Within r²SCAN ΔSCF on r²SCAN+rVV10 geometries, a surface Hf atom (bonded to 3 O and 5 F, and to N of the adsorbate; 1.6 Å below the adsorbate-free surface's top heavy atom) beside intact adsorbed Zr(NMe2)4 on monoclinic HfO2(-111) fluorinated to 18.3 F atoms/nm² (coverage 0.76 per nm²) (remark: its lab check passed, but had no case like this; the surface is metastable, as it has a lower form; a bond of the surface opens; less sure for a transition metal in a compound) is found to have an initial-state Hf 4f7/2 chemical shift referenced to the substrate signal of 1.20 eV.